Calculated properties

Q: What does HSE06 with spin–orbit coupling give for n-type conduction in K2O3Ti (No. 63)?
A: The highest power factor over relaxation time (with a coefficient of at least 100 microvolt per K, 300 K) is 7.5 ×10¹⁰ W/(m K² s).

Task: estimate the r2SCAN result for Be3F9KZn (No. 188) (remark: signs depend on the cell's orientation).
Answer: second-harmonic coefficient (d22) 0.06 pm/V

Q: What does HSE06 with spin–orbit coupling give for n-type conduction in CaO2Zn (No. 152)?
A: The Seebeck coefficient at 900 K (doping 1e+18 per cm³) is -518 μV/K, the Seebeck coefficient at 900 K (doping 1e+19 per cm³) is -322 μV/K and the Seebeck coefficient at 900 K (doping 1e+20 per cm³) is -143 μV/K.

Q: What does r²SCAN with spin–orbit coupling give for Ba3C3IrN3 (No. 176) (remark: The undoped crystal's own electrons and holes change the coefficient by 10 μV/K or more up to 10¹⁸ per cm³ at 600 K and up to 10¹⁹ at 900 K, and the second set's often at heavier doping and lower temperature too. Those values, of which some even have their sign reversed, hang on the gap, and on giving electrons and holes the same relaxation time. r2SCAN usually makes a gap too narrow. HSE06 gives these bands a gap of 1.15 eV)?
A: The undoped conductivity over relaxation time (600 K) is 0.012 ×10¹⁸ per Ω m s and the undoped conductivity over relaxation time (900 K) is 0.18 ×10¹⁸ per Ω m s.